{"compound": "Rh(acac)3(a) + O(a) = Rh(acac)2(a) + CH3C(O)2CHC(CH3)O(a) on Rh(211)", "system": "acac: acetylacetonate", "method": "RPBE//rev-vdW-DF2", "remark": "only an estimate, as no saddle converged", "energy barrier measured from the isolated adsorbed reactants [eV]": 3.79}
{"compound": "the reaction Ir(CH2CHCH2)(CO)3* + O* → Ir(CH2CHCH2)(CO)2* + CO2* on Ir(100)", "method": "rev-vdW-DF2", "remark": "this method missed its lab check; only an estimate, as no saddle converged", "energy barrier measured from the isolated adsorbed reactants [eV]": 1.25}